According to PBEsol on r2SCAN+rVV10 geometries, an unsupported 5-cation-layer HfO2 (111) slab cleaved from the centrosymmetric orthorhombic Pbcn phase (indexed on a 4.9 × 5.7 × 5.2 Å cell, in-plane lattice relaxed, with areas as cut, bare) (remark: not checked against measurements; the film left that phase as it relaxed, and what it became depends on the search) has an excess energy per surface area (mean of both faces, relative to the crystal) of 0.917 J/m², an energy relative to the bulk monoclinic (P21/c) phase of 408.4 meV per cation and a magnitude of the difference between its faces' vacuum levels of 0.01 eV.
According to ωB97X-D3(BJ), gaseous OtBu (name: tert-butoxyl radical) has a Hirshfeld spin population on the C atom that bears no H of 0.04 and a Hirshfeld spin population on the O atom of 0.83.
At the r2SCAN+SOC + Boltzmann transport with a constant relaxation time level, Be17 Ta2 (R-3m, no. 166) (r2SCAN structure) (remark: the same calculation in r2SCAN missed its lab check on Hall coefficients for a constant mean free path) shows an ordinary weak-field Hall coefficient at 295 K (negative if electron-like) (field along a) of 4.65 ×10⁻¹⁰ m³/C, an ordinary weak-field Hall coefficient at 295 K (negative if electron-like) (field along c) of 0.770 ×10⁻¹⁰ m³/C and an ordinary weak-field Hall coefficient at 295 K (negative if electron-like) (averaged over directions) of 3.35 ×10⁻¹⁰ m³/C.
At the DFT (r2SCAN) level, an O atom (bonded to 2 In and 1 Ga; 3.11 Å from the defect) at interstitial H (charge -1; as a hydroxyl; nearest metals In at 2.3 Å, In at 2.4 Å, In at 2.4 Å, In at 2.8 Å and In at 2.9 Å) in amorphous In-Ga-Zn-O (In:Ga:Zn = 3:1:2) (remark: such values missed their lab check; a learned potential made the glass; it may ionize in a larger cell; metals trap two of the electrons, and in HSE06 such forms are almost never as stable as charge +1) shows a quadrupole coupling C_Q of ¹⁷O of 5.46 MHz and a field-gradient asymmetry η of 0.14.
According to r2SCAN+rVV10, the reaction Si-O + HF → Si-F + H-O of one molecule with one Si-O bond in amorphous SiOCN with 11 at.% H (Si40O40N18C10H14 model) (at one 1.63 Å bond picked as typical, with the attacked Si bonded to 2 O, 1 N and 1 C, and the leaving O to 2 Si at an angle of 126° to the bond) (remark: this method missed its lab check on reaction energies; the glass is a bond-switching model; the attacked bond doesn't fully break) has a free energy of reaction (each gas at 1 bar, 25 °C) of 1.00 eV, a free energy of reaction (each gas at 1 bar, 400 °C) of 1.58 eV and a free energy of reaction (each gas at 1 bar, 900 °C) of 2.35 eV.
According to DFT (r2SCAN), N on O's site in amorphous InGaZnO4 of low density (4.75 g/cm³) (charge 0, with N bonded to Ga at 1.92 Å, Ga at 1.92 Å, Zn at 1.93 Å) (remark: a learned potential made the glass) has a Bader charge of that N of -1.17 e.
According to r2SCAN+rVV10//rev-vdW-DF2, the reaction C2H4* + O* → CH2CH* + OH* on Mo(110) (remark: not checked against measurements) has a reaction energy (each species adsorbed separately) of 0.65 eV.
At the DFT-PBEsol level, monoclinic (P21/c) ZrO2 with La on 3.12% of the cation sites and Nb on 3.12% of the cation sites (stress-free, one quasi-random Zr30LaNbO64 cell) (remark: not checked against measurements) shows a shortest edge of the pseudocubic cell of 5.142 Å, a middle edge of the pseudocubic cell of 5.225 Å and a longest edge of the pseudocubic cell of 5.300 Å.
According to HSE06//r2SCAN+rVV10, fluorinated bixbyite In2O3(111), with 3.4 bridging F per nm², after adsorbing 0.6 HF per nm² (1.78 nm² cell) has a highest occupied level of the slab (relative to vacuum) of -7.78 eV and a lowest unoccupied level of the slab (relative to vacuum) of -5.07 eV.
According to harmonic transition-state theory on rev-vdW-DF2, OOH* dissociation to OH* + O* at the (110) surface of tungsten (remark: this method missed its lab check on barriers; the saddle is mainly another motion than the bond's breaking) has a log10 of the forward rate constant in s⁻¹ (200 °C) of 12.2, a log10 of the forward rate constant in s⁻¹ (300 °C) of 12.2, a log10 of the forward rate constant in s⁻¹ (400 °C) of 12.2 and a log10 of the backward rate constant in s⁻¹ (300 °C, per site at unit coverages) of -34.3.
According to DFT (r2SCAN), an O atom (bonded to 1 In and 2 Ga; 3.65 Å from the defect) at an O vacancy holding two H (charge +2; as one H on metal and a hydroxyl; the missing O was bonded to 1 In and 2 Zn; nearest metals Zn at 1.9 Å, In at 2.2 Å, Zn at 2.4 Å, In at 3.1 Å and Zn at 3.6 Å) in amorphous In-Ga-Zn-O (In:Ga:Zn = 2:1:3) (remark: not checked against measurements; a learned potential made the glass; without the cell's charged background, about 0.2 eV higher per unit of positive charge; with the core hole its sign may differ) has an initial-state O 1s binding-energy shift (relative to its element's mean in the defect-free film) of 0.23 eV and an initial-state O 1s binding-energy shift (relative to the same atom without the defect) of 0.11 eV.
At the RPBE//r2SCAN+rVV10 level, the reaction Hf-O-H* + TiCl4 → Hf-O-TiCl3* + HCl (next cycle's ligand exchange; following O-H* + HfCl4 → O-HfCl3* + HCl and then O-HfCl3* + H2O → O-HfCl2(OH)* + HCl and then O-HfCl2(OH)* + H2O → O-HfCl(OH)2* + HCl and then O-HfCl(OH)2* + H2O → O-Hf(OH)3* + HCl; the grafted Hf is bonded to one O and one OH of the surface) on α-cristobalite SiO2(101) with 4.9 single silanols per nm² (1.63 nm² cell) (remark: not checked against measurements) shows a reaction energy (from the separated reactants to the separated products, at the best site found) of 0.23 eV.